Computed values

Compound & Space group & Functional & Computed E$_{g}$ [eV] \\
\hline
KInF4 & I-4m2 & GW (G₀W₀@PBE) & 7.56 \\
InAgO & P4/mmm & DFT (PBE) & 0.00 \\